Simulation summary

CaScIn (P63/mmc)
functional: DFT-r2SCAN
electric field gradient (EFG) Vzz at calcium nuclei: -0.40 ×10²¹ V/m²
electric field gradient asymmetry η at the calcium nucleus: 0.00
absolute value of the nuclear quadrupole coupling constant of calcium: 0.399 MHz
highest Ca NQR frequency: 0.086 MHz
electric field gradient (EFG) Vzz at scandium nuclei: 1.28 ×10²¹ V/m²
electric field gradient asymmetry η at the scandium nucleus: 0.00

CsSrNbSe4 (P21/m)
functional: r2SCAN+rVV10
electric field gradient (EFG) Vzz at cesium nuclei: 3.64 ×10²¹ V/m²
electric field gradient asymmetry η at the cesium nucleus: 0.52
absolute value of the nuclear quadrupole coupling constant of cesium: 0.302 MHz
highest Cs NQR frequency: 0.063 MHz
electric field gradient (EFG) Vzz at strontium nuclei: 3.81 ×10²¹ V/m²
electric field gradient asymmetry η at the strontium nucleus: 0.51

tetragonal MnZn₂CuS₄ (I4̄2m, no. 121)
functional: DFT-r2SCAN
electric field gradient (EFG) Vzz at copper nuclei: 2.05 ×10²¹ V/m²
electric field gradient asymmetry η at the copper nucleus: 0.00
absolute value of the nuclear quadrupole coupling constant of copper: 10.9 MHz
highest Cu NQR frequency: 5.44 MHz
electric field gradient (EFG) Vzz at zinc nuclei: -0.46 ×10²¹ V/m²
electric field gradient asymmetry η at the zinc nucleus: 0.00

tetragonal Sn₂Ga₂Ba (I4/mmm, no. 139)
functional: DFT-r2SCAN
electric field gradient (EFG) Vzz at barium nuclei: 0.21 ×10²¹ V/m²
electric field gradient asymmetry η at the barium nucleus: 0.00
absolute value of the nuclear quadrupole coupling constant of barium: 1.19 MHz
highest Ba NQR frequency: 0.594 MHz
electric field gradient (EFG) Vzz at gallium nuclei: -4.32 ×10²¹ V/m²
electric field gradient asymmetry η at the gallium nucleus: 0.00